{"compound": "LaPd₂Sb₂(1 1 2) surface", "space_group": "P4/nmm", "method": "r²SCAN", "electron work function [eV]": 4.12}
{"compound": "Hf₅Te₄(1 2 0) surface", "space_group": "I4/m", "method": "r²SCAN", "electron work function [eV]": 3.44}
{"compound": "Co₂Al₃(1 1 0) surface", "space_group": "I4/mmm", "method": "r²SCAN", "electron work function [eV]": 4.62}
{"compound": "Mg5Rh2", "space_group": "P63/mmc", "system": "(10-11) surface", "method": "GGA-PBEsol", "electron work function [eV]": 3.54}
{"compound": "Ru₂GeP(0 0 1) surface", "space_group": "P2₁/m", "method": "r²SCAN", "electron work function [eV]": 4.82}
{"compound": "Ca₃Pd₂Ga₂(2 1 0) surface", "space_group": "Pbcm", "method": "GGA-PBEsol", "electron work function [eV]": 3.05}
{"compound": "Mn₄FeAl₅(1 0 5) surface", "space_group": "P4/mmm", "method": "r²SCAN", "electron work function [eV]": 4.62}
{"compound": "A15 Nb₃Au(2 2 1) surface", "method": "r²SCAN", "electron work function [eV]": 3.94}
{"compound": "Pd₃Ge₂(1 1 1) surface", "space_group": "Cmcm", "method": "r2SCAN+rVV10", "electron work function [eV]": 4.72}
{"compound": "CaAg10Al2", "space_group": "Fmmm", "system": "(101) surface", "method": "r²SCAN", "electron work function [eV]": 3.95}
{"compound": "KPb₄S₅(0 0 1) surface", "space_group": "I4/m", "method": "r2SCAN+rVV10", "electron work function [eV]": 4.64}
{"compound": "CaPr₂Sn₂(2 2 1) surface", "space_group": "P4/mbm", "method": "r²SCAN", "electron work function [eV]": 3.39}
{"compound": "SrPd₂Zn₂(1 1 2) surface", "space_group": "I4/mmm", "method": "r²SCAN", "electron work function [eV]": 3.60}
{"compound": "Hf₄GaC₂(101̄1) surface", "space_group": "P6₃/mmc", "method": "r²SCAN", "electron work function [eV]": 3.67}
{"compound": "Pd₄AuB(1 0 0) surface", "space_group": "C2/m", "method": "r²SCAN", "electron work function [eV]": 4.40}
{"compound": "Mo₅Mn(1 1 0) surface", "space_group": "P4/mmm", "method": "r²SCAN", "electron work function [eV]": 4.57}
{"compound": "La₂InN(1 5 1) surface", "space_group": "Cmcm", "method": "r²SCAN", "electron work function [eV]": 2.60}
{"compound": "Ni3Sn-type La3Al", "space_group": "P63/mmc", "system": "(21-30) surface", "method": "r²SCAN", "electron work function [eV]": 2.65}
{"compound": "Sc₆In₂O(1 1 1) surface", "space_group": "Fm3̄m", "method": "r²SCAN", "electron work function [eV]": 3.82}
{"compound": "LiHf3Si3", "space_group": "C2/m", "system": "(20-1) surface", "method": "r²SCAN", "electron work function [eV]": 3.72}
{"compound": "Sc₄GeS₂(1 0 0) surface", "space_group": "I4/mmm", "method": "r²SCAN", "electron work function [eV]": 3.38}
{"compound": "Al₅Te₄Se₄(2 1 0) surface", "space_group": "F4̄3m", "method": "r²SCAN", "electron work function [eV]": 5.68}
{"compound": "super-Cmcm InSb(0 1 0) surface", "method": "r2SCAN+rVV10", "electron work function [eV]": 4.41, "experimental value": "InSb (zinc blende, F-43m): work function 4.77 eV"}
{"compound": "HfWSi(2 1 0) surface", "space_group": "Pnma", "method": "r2SCAN+rVV10", "electron work function [eV]": 4.57}
{"compound": "Ta2MnAl3", "space_group": "P63/mmc", "system": "(11-22) surface", "method": "r²SCAN", "electron work function [eV]": 4.33}
{"compound": "Y5GaTe4", "space_group": "I4/m", "system": "(110) surface", "method": "r2SCAN+rVV10", "electron work function [eV]": 3.02}
{"compound": "4H hexagonal Ag(202̄1) surface", "method": "r²SCAN", "electron work function [eV]": 4.31, "experimental value": "Ag (phase not stated): work function 4.3 eV (in vacuum)"}
{"compound": "Y₃GeN₂(213̄0) surface", "space_group": "P6₃/mmc", "method": "r²SCAN", "electron work function [eV]": 2.51}
{"compound": "HfNbSn(0 0 1) surface", "space_group": "I4/mmm", "method": "r2SCAN+rVV10", "electron work function [eV]": 3.82}
{"compound": "YScB₄(101̄1) surface", "space_group": "P6/mmm", "method": "r²SCAN", "electron work function [eV]": 3.34}
{"compound": "Heusler Pd₂MnAl(2 2 1) surface", "method": "r²SCAN", "electron work function [eV]": 4.19}
{"compound": "Dy₂Hg₃(2 0 1̄) surface", "space_group": "P2₁/m", "method": "r²SCAN", "electron work function [eV]": 3.02}